Computed values

We ran r²SCAN on BaMg$_5$P$_4$ (P$\bar{3}$m1) (+1.5% axial strain in the [1$\bar{1}$00] direction) and found that its lowest q = 0 optical phonon frequency ν$_{opt}$ (minus sign if imaginary) is 71.60 cm⁻¹, its mean electronic dielectric constant ε$_∞$ is 7.683 and its n$_∞$ (orientational average) is 2.772.
When Sc2BiAsO6 (R3m) is calculated with r²SCAN (remark: doubtful: two programs disagree under PBEsol), the n$_e$ − n$_o$ is -0.085.
We ran r²SCAN-L on CuAuAgIn (I$\bar{4}$m2) (lattice parameters set to PdAuAgIn values) and found that its calculated E$_{gap}$ is 0.0 eV.
When La2YLuPSbBi2 (Pm) is calculated with rev-vdW-DF2, the D(E) averaged from about 0.4 eV below to about 0.4 eV above E$_F$ is 0.223 states/eV per atom and the energy of mixing ΔE$_{mix}$ (reference states: La$_2$Y$_2$PSbBi$_2$ and La$_2$Lu$_2$PSbBi$_2$, both in space group P2/m) is -0.331 meV atom⁻¹.